compound	symmetry	method	formation energy from the elements [eV per atom]
Y3NiSn3	C2/m	DFT (r2SCAN)	-0.78
Hf2Nb3Ge4	Pnma, No. 62	DFT (r2SCAN)	-0.69
CdSn23O36	P1, No. 1	rev-vdW-DF2	-1.57
K2Pb2O3	I213, No. 199	DFT (r2SCAN)	-1.42